According to ωB97M-V/SMD//B3LYP-D4, the first transition state in the aqueous cleavage of the Si-C bond of Si(OH)3-CH2SiH3 (a cluster model of SiC or SiCO) by H3PO4 (3 further explicit waters, etchant at 1 mol/L, dissociative path; at this point: H transfer) has a Si(central)–C(leaving) Wiberg index of 0.52, a central Si atomic charge (IAO) of 1.91 e and an intrinsic atomic orbital (IAO) charge of the departing carbon of -1.12 e. At the ωB97M-V/SMD//B3LYP-D4 level, the first transition state in the aqueous cleavage of the Si-C bond of Si(OH)3-CH2Cl (a cluster model of a low-k film, as made or after a plasma) by OH⁻ (3 further explicit waters, etchant at 1 mol/L, associative path; at this point: Si-O forms and H transfer) shows a Si(central)–C(leaving) Wiberg index of 0.71, a central Si atomic charge (IAO) of 1.80 e, an intrinsic atomic orbital (IAO) charge of the departing carbon of -0.69 e and a Si-O Wiberg bond order (forming bond) of 0.18. According to ωB97M-V/SMD//B3LYP-D4, the first transition state in the aqueous cleavage of the Si-C bond of Si(OH)3-C≡CH (a cluster model of a low-k film, as made or after a plasma) by water (3 further explicit waters, in pure water, associative path; at this point: Si-O forms and 2 H transfers) has a Si(central)–C(leaving) Wiberg index of 0.68, a central Si atomic charge (IAO) of 1.78 e, an intrinsic atomic orbital (IAO) charge of the departing carbon of -0.46 e and a Si-O Wiberg bond order (forming bond) of 0.50. According to ωB97M-V/SMD//B3LYP-D4, the first intermediate in the aqueous cleavage of the Si-C bond of SiF3-CH3 (a cluster model of a low-k organosilicate) by water (2 further explicit waters, in pure water, associative path; at this point: adduct) has a Si(central)–C(leaving) Wiberg index of 0.80, a central Si atomic charge (IAO) of 1.95 e, an intrinsic atomic orbital (IAO) charge of the departing carbon of -0.94 e and a Wiberg bond index of the newly formed Si–O bond of 0.38. At the ωB97M-V/SMD//B3LYP-D4 level, the second transition state in the aqueous cleavage of the Si-C bond of SiF3-CH3 (a cluster model of a low-k organosilicate) by OH⁻ (2 further explicit waters, etchant at 1 mol/L, associative path; at this point: Si-O forms, Si-C breaks and H transfer) shows a Si(central)–C(leaving) Wiberg index of 0.36, a central Si atomic charge (IAO) of 1.94 e, an intrinsic atomic orbital (IAO) charge of the departing carbon of -0.92 e and a Si-O Wiberg bond order (forming bond) of 0.40. At the ωB97M-V/SMD//B3LYP-D4 level, the first intermediate in the aqueous cleavage of the Si-C bond of Si(OH)3-C(SiH3)3 (a cluster model of SiC or SiCO) by HF (3 further explicit waters, etchant at 1 mol/L, associative path; at this point: adduct) shows a Si(central)–C(leaving) Wiberg index of 0.67, a central Si atomic charge (IAO) of 1.82 e, an intrinsic atomic orbital (IAO) charge of the departing carbon of -1.45 e and a Wiberg bond index of the newly formed Si–F bond of 0.45. At the ωB97M-V/SMD//B3LYP-D4 level, the intermediate in the aqueous cleavage of the Si-C bond of Si(CH2SiH3)F2-CH2SiH3 (a cluster model of SiC or SiCO) by acid hydrolysis with H3O⁺ (3 further explicit waters, etchant at 1 mol/L, direct path with no adduct; at this point: with the bond whole) shows a Si(central)–C(leaving) Wiberg index of 0.57, a central Si atomic charge (IAO) of 1.94 e and an intrinsic atomic orbital (IAO) charge of the departing carbon of -1.07 e. According to ωB97M-V/SMD//B3LYP-D4, the first transition state in the aqueous oxidation of the Si-C bond of Si(OH)3-CH3 (a cluster model of a low-k organosilicate) by peracetic acid (3 further explicit waters, etchant at 1 mol/L, multistep oxidation; at this point: Si-O forms) has a Si(central)–C(leaving) Wiberg index of 0.80, a central Si atomic charge (IAO) of 1.80 e, an intrinsic atomic orbital (IAO) charge of the departing carbon of -0.93 e and a Si-O Wiberg bond order (forming bond) of 0.22. According to ωB97M-V/SMD//B3LYP-D4, the fourth transition state in the aqueous cleavage of the Si-C bond of Si(OH)F2-CH2SiH3 (a cluster model of SiC or SiCO) by HF2⁻ (3 further explicit waters, etchant at 1 mol/L, associative path; at this point: Si-C breaks and H transfer) has a Si(central)–C(leaving) Wiberg index of 0.35, a central Si atomic charge (IAO) of 1.98 e and an intrinsic atomic orbital (IAO) charge of the departing carbon of -1.10 e. At the ωB97M-V/SMD//B3LYP-D4 level, the first transition state in the aqueous cleavage of the Si-C bond of Si(OH)3-CH2CH2SiH3 (a cluster model of SiC or SiCO) by acid hydrolysis with H3O⁺ (3 further explicit waters, etchant at 1 mol/L, dissociative path; at this point: Si-C breaks and 2 H transfers) shows a Si(central)–C(leaving) Wiberg index of 0.44, a central Si atomic charge (IAO) of 1.92 e and an intrinsic atomic orbital (IAO) charge of the departing carbon of -0.72 e. At the ωB97M-V/SMD//B3LYP-D4 level, the second transition state in the aqueous cleavage of the Si-C bond of Si(NH2)3-CH2SiH3 (a cluster model of SiCN) by OH⁻ (3 further explicit waters, etchant at 1 mol/L, associative path; at this point: Si-C breaks and H transfer) shows a Si(central)–C(leaving) Wiberg index of 0.17, a central Si atomic charge (IAO) of 1.75 e and an intrinsic atomic orbital (IAO) charge of the departing carbon of -1.22 e. According to ωB97M-V/SMD//B3LYP-D4, the first transition state in the aqueous cleavage of the Si-C bond of Si(OH)3-CH2CH2SiH3 (a cluster model of SiC or SiCO) by OH⁻ (3 further explicit waters, etchant at 1 mol/L, associative path; at this point: Si-O forms) has a Si(central)–C(leaving) Wiberg index of 0.73, a central Si atomic charge (IAO) of 1.80 e, an intrinsic atomic orbital (IAO) charge of the departing carbon of -0.72 e and a Si-O Wiberg bond order (forming bond) of 0.23. According to ωB97M-V/SMD//B3LYP-D4, aqueous SiF3-CH(SiH3)2 (before any attack on the bond shown by the dash) has a Si(central)–C(leaving) Wiberg index of 0.82, a central Si atomic charge (IAO) of 2.03 e, an intrinsic atomic orbital (IAO) charge of the departing carbon of -1.34 e, a HOMO energy level (E<sub>HOMO</sub>) of -11.212 eV and an energy of the lowest unoccupied molecular orbital (which may be diffuse) of 0.813 eV. According to ωB97M-V/SMD//B3LYP-D4, the intermediate in the aqueous oxidation of the Si-C bond of Si(OH)3-CH2SiH3 (a cluster model of SiC or SiCO) by peracetic acid (3 further explicit waters, etchant at 1 mol/L, multistep oxidation; at this point: adduct) has a Si(central)–C(leaving) Wiberg index of 0.75, a central Si atomic charge (IAO) of 1.77 e and an intrinsic atomic orbital (IAO) charge of the departing carbon of -1.11 e. At the ωB97M-V/SMD//B3LYP-D4 level, the first transition state in the aqueous cleavage of the Si-C bond of SiF3-CH3 (a cluster model of a low-k organosilicate) by water (4 further explicit waters, in pure water, associative path; at this point: Si-O forms) shows a Si(central)–C(leaving) Wiberg index of 0.83, a central Si atomic charge (IAO) of 1.96 e, an intrinsic atomic orbital (IAO) charge of the departing carbon of -0.94 e and a Si-O Wiberg bond order (forming bond) of 0.24. According to ωB97M-V/SMD//B3LYP-D4, the second transition state in the aqueous cleavage of the Si-C bond of SiF-CH2 at a corner of the cage Si4(CH2)6, whose other corners bear H (a cluster model of SiC) by HF (3 further explicit waters, etchant at 1 mol/L, associative path; at this point: Si-C breaks and 2 H transfers) has a Si(central)–C(leaving) Wiberg index of 0.28, a central Si atomic charge (IAO) of 1.72 e and an intrinsic atomic orbital (IAO) charge of the departing carbon of -1.16 e. At the ωB97M-V/SMD//B3LYP-D4 level, the intermediate in the aqueous cleavage of the Si-C bond of SiF3-CH3 (a cluster model of a low-k organosilicate) by F⁻ (3 further explicit waters, etchant at 1 mol/L, associative path; at this point: adduct) shows a Si(central)–C(leaving) Wiberg index of 0.73, a central Si atomic charge (IAO) of 1.90 e, an intrinsic atomic orbital (IAO) charge of the departing carbon of -0.93 e and a Wiberg bond index of the newly formed Si–O bond of 0.32. According to ωB97M-V/SMD//B3LYP-D4, the intermediate in the aqueous cleavage of the Si-C bond of Si(OH)2F-CH2SiH3 (a cluster model of SiC or SiCO) by OH⁻ (3 further explicit waters, etchant at 1 mol/L, associative path; at this point: adduct) has a Si(central)–C(leaving) Wiberg index of 0.72, a central Si atomic charge (IAO) of 1.82 e and an intrinsic atomic orbital (IAO) charge of the departing carbon of -1.12 e. At the ωB97M-V/SMD//B3LYP-D4 level, the second transition state in the aqueous cleavage of the Si-C bond of Si(OH)3-CH2SiH3 (a cluster model of SiC or SiCO) by HF2⁻ (1 further explicit water, etchant at 1 mol/L, associative path; at this point: Si-C breaks and H transfer) shows a Si(central)–C(leaving) Wiberg index of 0.21, a central Si atomic charge (IAO) of 1.93 e and an intrinsic atomic orbital (IAO) charge of the departing carbon of -1.21 e.